We ran EAM (force field) on Pd3Pt5Ag [Imm2] and found that its VRH shear modulus G is 63.15 GPa, its Young's modulus (Voigt–Reuss–Hill average) is 175.0 GPa, its highest phonon frequency at q = 0 for the cell used in the calculation is 193.0 cm⁻¹, its enthalpy of mixing ΔH_mix from the I4/mmm end members Pt8Ag and Pd8Ag is 8.883 meV atom⁻¹, its Poisson's ratio (Hill) is 0.386 and its longitudinal sound speed in the polycrystalline material is 4.420 km/s.
When CuGa3Sb2Se2 [P-4m2] is calculated with DFT (PBEsol), the VRH shear modulus G is 27.74 GPa, the Young's modulus (Voigt–Reuss–Hill average) is 71.90 GPa, the elastic stiffness constant C11 is 103.2 GPa, the elastic stiffness constant C12 is 28.81 GPa, the elastic stiffness constant C13 is 46.63 GPa and the elastic stiffness constant C33 is 78.75 GPa.
When Al3Ga [Pm-3m] is calculated with PET-OMAD-S (machine-learned potential), the VRH shear modulus G is 23.20 GPa, the Young's modulus (Voigt–Reuss–Hill average) is 63.04 GPa, the elastic stiffness constant C11 is 98.35 GPa, the elastic stiffness constant C12 is 62.42 GPa, the elastic stiffness constant C44 is 27.53 GPa and the Poisson's ratio (Hill) is 0.359.
When cubic SnHf3H [Pm-3m, No. 221] is calculated with MACE-MPA-0 (machine-learned potential), the VRH shear modulus G is 49.05 GPa, the Young's modulus (Voigt–Reuss–Hill average) is 132.4 GPa, the elastic stiffness constant C11 is 180.8 GPa, the elastic stiffness constant C12 is 129.3 GPa, the elastic stiffness constant C44 is 75.36 GPa and the Poisson's ratio (Hill) is 0.349.
We ran MACE-MPA-0 (machine-learned potential) on monoclinic Ca6Si2SO [C2/m, No. 12] and found that its VRH shear modulus G is 22.81 GPa, its Young's modulus (Voigt–Reuss–Hill average) is 58.75 GPa, its highest phonon frequency at q = 0 for the cell used in the calculation is 304.4 cm⁻¹, its Poisson's ratio (Hill) is 0.288, its longitudinal sound speed in the polycrystalline material is 5.722 km/s and its speed of sound (shear waves, polycrystal) is 3.124 km/s.
We ran DFT (PBEsol) on tetragonal SnSr2BaO [P4/mmm, No. 123] and found that its VRH shear modulus G is 33.33 GPa, its Young's modulus (Voigt–Reuss–Hill average) is 80.44 GPa, its elastic stiffness constant C11 is 83.16 GPa, its elastic stiffness constant C12 is 31.47 GPa, its elastic stiffness constant C13 is 21.93 GPa and its elastic stiffness constant C33 is 94.33 GPa.
When cubic Rh7Ir [Fm-3m, No. 225] is calculated with GFN1-xTB (tight binding), the VRH shear modulus G is 92.07 GPa, the Young's modulus (Voigt–Reuss–Hill average) is 239.0 GPa, the elastic stiffness constant C11 is 305.7 GPa, the elastic stiffness constant C12 is 143.1 GPa, the elastic stiffness constant C44 is 100.0 GPa and the Poisson's ratio (Hill) is 0.298.
When monoclinic NbSc2SiO7 [Cm, No. 8] is calculated with DFT (PBEsol), the VRH shear modulus G is 48.41 GPa, the Young's modulus (Voigt–Reuss–Hill average) is 129.6 GPa, the Poisson's ratio (Hill) is 0.338, the longitudinal sound speed in the polycrystalline material is 7.169 km/s, the speed of sound (shear waves, polycrystal) is 3.544 km/s and the Debye characteristic temperature from elastic data is 508.4 K.